Computed values

polar Pca2₁ phase of HfO2 with 6.25 cat.% La and compensating vacancies on 1.56% of O sites, the La filling adjacent cation planes perpendicular to b in turn, unstrained Hf30La2O63 supercell by r2SCAN+rVV10 => mean net Bader charge of La 2.14 e, mean net Bader charge of Hf 2.72 e, mean net Bader charge of O -1.37 e
antipolar o-Hf0.5Zr0.5O2 (Pbca) with 12.5% La cation substitution compensated by 3.12% vacancies on the O sublattice, on a (111) polar-phase template at 0% epitaxial strain, in its own energetically favored orientation, one Hf14Zr14La4O62 quasirandom configuration by r2SCAN+rVV10 => mean net Bader charge of La 2.15 e, mean net Bader charge of Hf 2.72 e, mean net Bader charge of Zr 2.67 e, mean net Bader charge of O -1.36 e
La,Y-codoped m-HfO2 (P21/c), 3.12% La and 3.12% Y per cation site, compensating V_O on 1.56% of O sites, relaxed lattice parameters and positions (zero stress), one Hf30LaYO63 SQS, no configurational averaging by r2SCAN+rVV10 => mean net Bader charge of La 2.13 e, mean net Bader charge of Hf 2.72 e, mean net Bader charge of Y 2.24 e, mean net Bader charge of O -1.36 e
nonpolar orthorhombic Pbcn polymorph of HfO2 at cation fractions of 3.12% La and 3.12% P, relaxed lattice parameters and positions (zero stress), one Hf30LaPO64 SQS, no configurational averaging by r2SCAN+rVV10 => mean net Bader charge of La 2.18 e, mean net Bader charge of Hf 2.73 e, mean net Bader charge of P 3.87 e, mean net Bader charge of O -1.37 e